With r2SCAN, we obtain for Ti2Ni2SnSb (I-42d) (temp. 600 K) a frequency at 50% cumulative lattice thermal conductivity of 73 1/cm and a frequency at 90% cumulative lattice thermal conductivity of 134 1/cm.
Calculations on TmCuS2 (Pnma) (temp. 300 K) with r2SCAN yield a frequency at 50% cumulative lattice thermal conductivity of 37 1/cm and a frequency at 90% cumulative lattice thermal conductivity of 98 1/cm.
Calculations on Cd2TeS (I-42d) (at 300 K) with r²SCAN+rVV10 yield a frequency at 50% cumulative lattice thermal conductivity of 24 1/cm and a frequency at 90% cumulative lattice thermal conductivity of 67 1/cm.
With r2SCAN, we obtain for Ca3Ce2ZrN6 (C2/m) (at 600 K) a frequency at 50% cumulative lattice thermal conductivity of 70 1/cm and a frequency at 90% cumulative lattice thermal conductivity of 218 1/cm.
Calculations on TiVO3 (R3c) (temp. 600 K) with r²SCAN+U yield a frequency at 50% cumulative lattice thermal conductivity of 110 1/cm and a frequency at 90% cumulative lattice thermal conductivity of 247 1/cm.
With r2SCAN, we obtain for silver aluminium oxide (P63/mmc) (temp. 300 K) a frequency at 50% cumulative lattice thermal conductivity of 124 1/cm and a frequency at 90% cumulative lattice thermal conductivity of 389 1/cm.
Calculations on SrMn2F6 (P-31m) (temp. 300 K) with r²SCAN+U yield a frequency at 50% cumulative lattice thermal conductivity of 49 1/cm and a frequency at 90% cumulative lattice thermal conductivity of 142 1/cm.
Calculations on Ga4As3P (P-43m) (at 300 K) with r2SCAN yield a frequency at 50% cumulative lattice thermal conductivity of 52 1/cm and a frequency at 90% cumulative lattice thermal conductivity of 113 1/cm.
With r2SCAN, we obtain for Sr2LuRuO6 double perovskite (temp. 300 K) a frequency at 50% cumulative lattice thermal conductivity of 61 1/cm and a frequency at 90% cumulative lattice thermal conductivity of 167 1/cm.
With r²SCAN+U+rVV10, we obtain for Cs4Mn3Cl10 (I4/mmm) (temp. 300 K) a frequency at 50% cumulative lattice thermal conductivity of 38 1/cm and a frequency at 90% cumulative lattice thermal conductivity of 154 1/cm.
With r²SCAN+rVV10, we obtain for BaB2Se4 (Cc) (temp. 600 K) a frequency at 50% cumulative lattice thermal conductivity of 33 1/cm and a frequency at 90% cumulative lattice thermal conductivity of 208 1/cm.
Calculations on SrCa3Se4 (P4/mmm) (at 300 K) with r²SCAN+rVV10 yield a frequency at 50% cumulative lattice thermal conductivity of 69 1/cm and a frequency at 90% cumulative lattice thermal conductivity of 125 1/cm.
With r2SCAN, we obtain for Mg2VO3(PO4) (Cm) (temp. 300 K) a frequency at 50% cumulative lattice thermal conductivity of 79 1/cm and a frequency at 90% cumulative lattice thermal conductivity of 266 1/cm.
Calculations on MgZn3O4 (Cm) (temp. 300 K) with r2SCAN yield a frequency at 50% cumulative lattice thermal conductivity of 72 1/cm and a frequency at 90% cumulative lattice thermal conductivity of 157 1/cm.
With r2SCAN, we obtain for Sr3P6O6N8 (P-3) (temp. 600 K) a frequency at 50% cumulative lattice thermal conductivity of 82 1/cm and a frequency at 90% cumulative lattice thermal conductivity of 658 1/cm.
With r2SCAN, we obtain for sibirskite (CaBO2(OH)) (temp. 600 K) a frequency at 50% cumulative lattice thermal conductivity of 75 1/cm and a frequency at 90% cumulative lattice thermal conductivity of 223 1/cm.
With r²SCAN+rVV10, we obtain for Ba2BeP2 (Ibam) (temp. 600 K) a frequency at 50% cumulative lattice thermal conductivity of 45 1/cm and a frequency at 90% cumulative lattice thermal conductivity of 111 1/cm.
With r²SCAN+U, we obtain for Ba3Zr2VO9 (C2/m) (at 600 K) a frequency at 50% cumulative lattice thermal conductivity of 79 1/cm and a frequency at 90% cumulative lattice thermal conductivity of 275 1/cm.
Calculations on Ba2SnS3F2 (Pnma) (temp. 600 K) with r2SCAN yield a frequency at 50% cumulative lattice thermal conductivity of 37 1/cm and a frequency at 90% cumulative lattice thermal conductivity of 92 1/cm.
With r2SCAN, we obtain for Ba2Cu2AlF12 (P-1) (temp. 300 K) a frequency at 50% cumulative lattice thermal conductivity of 44 1/cm and a frequency at 90% cumulative lattice thermal conductivity of 181 1/cm.
With r2SCAN, we obtain for Ba2CuWO6 (I4/mmm) (at 600 K) a frequency at 50% cumulative lattice thermal conductivity of 71 1/cm and a frequency at 90% cumulative lattice thermal conductivity of 336 1/cm.
Calculations on Na4NiTeO6 (P-1) (at 600 K) with r²SCAN+U yield a frequency at 50% cumulative lattice thermal conductivity of 76 1/cm and a frequency at 90% cumulative lattice thermal conductivity of 245 1/cm.
With r2SCAN, we obtain for kesterite CZGeS (I-4) (temp. 300 K) a frequency at 50% cumulative lattice thermal conductivity of 41 1/cm and a frequency at 90% cumulative lattice thermal conductivity of 70 1/cm.
With r2SCAN, we obtain for NbO2 (C2/m) (at 300 K) a frequency at 50% cumulative lattice thermal conductivity of 69 1/cm and a frequency at 90% cumulative lattice thermal conductivity of 215 1/cm.
Calculations on BYF (C2/m) (temp. 600 K) with r2SCAN yield a frequency at 50% cumulative lattice thermal conductivity of 64 1/cm and a frequency at 90% cumulative lattice thermal conductivity of 267 1/cm.
With r2SCAN, we obtain for Sr2Cu(PO4)2 (C2/m) (temp. 300 K) a frequency at 50% cumulative lattice thermal conductivity of 61 1/cm and a frequency at 90% cumulative lattice thermal conductivity of 196 1/cm.
With r2SCAN, we obtain for MgGe(PO4)2 (C2/m) (temp. 300 K) a frequency at 50% cumulative lattice thermal conductivity of 108 1/cm and a frequency at 90% cumulative lattice thermal conductivity of 257 1/cm.
With r2SCAN, we obtain for Ba3Sc2F12 (P4/mbm) (temp. 300 K) a frequency at 50% cumulative lattice thermal conductivity of 45 1/cm and a frequency at 90% cumulative lattice thermal conductivity of 252 1/cm.
Calculations on MnInAlTe4 (I-4) (at 300 K) with r²SCAN+rVV10 yield a frequency at 50% cumulative lattice thermal conductivity of 28 1/cm and a frequency at 90% cumulative lattice thermal conductivity of 55 1/cm.
Calculations on Ni(VO)2(PO4)2·4H2O (I4/m) (temp. 300 K) with r²SCAN+U yield a frequency at 50% cumulative lattice thermal conductivity of 67 1/cm and a frequency at 90% cumulative lattice thermal conductivity of 291 1/cm.
With r²SCAN+U, we obtain for YCrWO6 (Pna21) (at 300 K) a frequency at 50% cumulative lattice thermal conductivity of 67 1/cm and a frequency at 90% cumulative lattice thermal conductivity of 136 1/cm.
With r2SCAN, we obtain for Mg3SeO6 (R-3) (at 600 K) a frequency at 50% cumulative lattice thermal conductivity of 95 1/cm and a frequency at 90% cumulative lattice thermal conductivity of 194 1/cm.